DFT results

| Compound | System | Method | Hirshfeld charge of the tellurium atom [e] | Hirshfeld charge on each ethylmethylamido ligand [e] |
|---|---|---|---|---|
| gaseous Te(NEtMe)2 | name: bis(ethylmethylamido)tellurium | ωB97X-D3(BJ) | 0.22 | -0.11 |